Computed values

H_i in amorphous InGaZnO₄ with a low mass density of 4.75 g/cm³, 168-atom supercell, sample 3, EF at the CBM, referenced to ½H₂ by r2SCAN meta-GGA (remark: a learned potential made the glass; the activation energy is too high, to judge by measurements) => formation plus migration energy for long-range diffusion, from the lowest-energy site, charge state +1 0.36 eV